| compound | system | functional | remark | quadrupole coupling C_Q of ¹⁷O [MHz] | field-gradient asymmetry η |
|---|---|---|---|---|---|
| amorphous mixed oxide of indium, gallium and zinc in the atomic proportions 2:1:1 | O atom (of a hydroxyl; neighbours Zn at 2.03 Å (which has 4 O), In at 2.21 Å (5 O), In at 2.38 Å (7 O); H at 0.969 Å; 0.97 Å from the defect) at an O vacancy holding two H (charge +2; as one H on metal and a hydroxyl; the missing O was bonded to 3 In and 1 Zn; nearest metals Zn at 1.8 Å, In at 2.1 Å, In at 2.4 Å, In at 2.4 Å and Ga at 3.8 Å) | r2SCAN meta-GGA | such values missed their lab check; a learned potential made the glass | -6.68 | 0.42 |